Simulation summary

| compound | symmetry | method | result |
|---|---|---|---|
| Ca<sub>2</sub>In<sub>8</sub>Pt | P4/mmm, #123 | DFT-r2SCAN | average Bader volume of Ca 14.3 Å3; average Bader volume of Pt 25.6 Å3; average Bader volume of In 26.8 Å3 |
| MnNa<sub>3</sub>Sb<sub>2</sub>Se<sub>6</sub> | C2/m, #12 | DFT-r2SCAN | N(E<sub>F</sub>) with SOC 0.48 per eV per atom |